With r2SCAN+rVV10, we obtain for monoclinic MoNbS4 [C2/m, No. 12] (remark: doubtful) an electronic density of states near the Fermi level (within about 0.4 eV) of 0.425 states/eV per atom.
With RPBE, we obtain for the (001) surface plane of orthorhombic platinum silicide [Pnma, No. 62] (11.9 Å slab) a WF of 4.63 eV. Measurements on PtSi (Pnma) find a work function of 5.4 eV (approximate mid-value of reported values).
Calculations on the (11-20) surface plane of rhombohedral NiRuSi4 [R-3m, No. 166] (5.8 Å slab) with PBEsol yield a WF of 4.78 eV.
With r2SCAN, we obtain for the (11-20) surface plane of trigonal SnPdAuIn [P3m1, No. 156] (6.3 Å slab) a WF of 4.47 eV.